First-principles data

| Crystal | System | Functional | Remark | Result |
|---|---|---|---|---|
| elementary step Mo(NH2)Cl5* → Mo(NH)Cl5* + H* on β-Mo2N(001) (Mo/N termination) | - | harmonic transition-state theory on r²SCAN+rVV10//rev-vdW-DF2 | the same calculation in rev-vdW-DF2 missed its lab check on barriers; may include the slab's own magnetism | log10 of the forward rate constant in s⁻¹ (200 °C) -0.4; log10 of the forward rate constant in s⁻¹ (300 °C) 2.1; log10 of the forward rate constant in s⁻¹ (400 °C) 3.8; log10 of the backward rate constant in s⁻¹ (300 °C, per site at unit coverages) 3.6 |
| (101) face of alpha-cristobalite SiO2 carrying 4.9 hydroxyls per square nanometre as single silanols | surface O atom (bonded to Si, and to Si of the adsorbate; 0.1 Å above the adsorbate-free surface's top heavy atom) beside the adsorbed product of the step O-SiMe2(NMe2)* + H → O-SiMe(NMe2)* + CH4 (earlier: SiMe2(NMe2)2 binds at O-H and loses NMe2 as HNMe2), surface coverage 0.61 nm⁻² | PBEsol ΔSCF on r²SCAN+rVV10 geometries | its lab check passed, but had no case like this; the product may have lower forms | core-level O 1s binding energy (from the vacuum level of the adsorbate-free surface, calibrated to one measured line) 537.68 eV; core-level O 1s binding-energy shift (relative to the substrate's own line) -0.27 eV |
| hydrogen-passivated silicon (110) surface | reaction SnH4(g) + H* → SnH3* + H2(g) (exchange with a surface group; the molecule's Sn atom gives one of its own H atoms to the leaving group, and takes the surface's) at a surface Si atom, cell cross-section 1.25 nm² parallel to the surface | transition-state theory on rev-vdW-DF2//r²SCAN+rVV10 | not checked against measurements | log10 of the rate of crossing the barrier in s⁻¹ (from the gas at 1 Torr, per free site, 400 °C) -8.2; log10 of the rate of crossing the barrier in s⁻¹ (from the gas at 1 Torr, per free site, 600 °C) -5.2; log10 of the rate of crossing the barrier in s⁻¹ (from the gas at 1 Torr, per free site, 800 °C) -3.3; log10 of the rate of crossing the barrier in s⁻¹ (from the gas at 1 Torr, per free site, 1000 °C) -1.9 |
| amorphous Al2O3 surface with an OH density of 7.2 nm⁻² | full inhibitor layer of 1,3-diisopropylimidazol-2-ylidene (bound by IiPr → IiPr*), 1.11 nm² periodic slab, molecular surface concentration 0.9 nm⁻² | transition-state theory on ωB97M-V//r²SCAN+rVV10 | r2SCAN+rVV10 missed its lab check on layers' densities and losses; one more molecule would fit; one patch of a glass that a learned potential made; the slab has a lower form | log10 of the rate constant of molecular desorption in s⁻¹ (150 °C) -4.2; log10 of the rate constant of molecular desorption in s⁻¹ (250 °C) 0.3; log10 of the rate constant of molecular desorption in s⁻¹ (350 °C) 3.3; log10 of the rate constant of molecular desorption in s⁻¹ (450 °C) 5.4 |
| amorphous In-Ga mixed oxide with a molar In-to-Ga ratio of 1:5 | O atom (bonded to 3 Ga at 1.85 to 2.03 Å), melt-quench model no. 1, without defects | r²SCAN with semicore states | such values missed their lab check; a learned potential made the glass | quadrupole coupling C_Q of ¹⁷O 3.33 MHz |
| Al(CH3)Cl2 adsorbed on the (110) facet of Al3Ti with Al as the terminating layer | - | optB88-vdW//rev-vdW-DF2 | the same calculation in rev-vdW-DF2 missed its lab check on binding energies | harmonic free energy of adsorption at 10 Pa (200 °C) -0.46 eV; harmonic free energy of adsorption at 10 Pa (300 °C) -0.20 eV; harmonic free energy of adsorption at 10 Pa (400 °C) 0.05 eV |
| slab model of the tetragonal HfO2 (110) surface (P42/nmc, free-standing, 6 cation layers) | Miller indices referred to a 3.6 × 3.6 × 5.2 Å cell, 1 H2O adsorbed per 26 Å² surface cell on each side | one-shot HSE06 on r²SCAN+rVV10 orbitals and geometries | not checked against measurements; it may have no barrier to the lower form; only metastable | energy relative to the bulk monoclinic (P21/c) phase and free H2O at 0 K 362.9 meV per cation |
| amorphous Ga-Zn oxide (Ga:Zn = 1:1) | Ga atom (bonded to 4 O; to 5 O without the defect; 2.45 Å from the defect) at an O vacancy holding one H (charge +1; as H on metal; the missing O was bonded to 2 Ga and 2 Zn; nearest metals Zn at 1.8 Å, Zn at 2.0 Å, Ga at 2.5 Å, Zn at 3.0 Å and Ga at 3.0 Å) | LAK on r²SCAN geometries | such values missed their lab check; a learned potential made the glass | quadrupole coupling C_Q of ⁷¹Ga -16.8 MHz |